Calculated properties

HSE06 gives the gallium–hydrogen complex (Ga_Al–Hᵢ) in θ-alumina (C2/m) (charge 0, spin 1/2, on the Al site with 4 O at a mean 1.77 Å, about C1 symmetry, nucleus: O with 1 Ga at 1.89 Å and 3 Al at 1.93 to 1.98 Å, 2.28 Å from the atom with the most spin) (remark: this charge is never the stable one) a smallest-magnitude principal value of the ¹⁷O hyperfine tensor of -26.0 MHz, a ¹⁷O principal hyperfine coupling constant (middle by magnitude) of -26.1 MHz, a ¹⁷O A-tensor eigenvalue of largest magnitude of -45.5 MHz and a core correction A_1c to the ¹⁷O Fermi-contact hyperfine coupling of 4.66 MHz.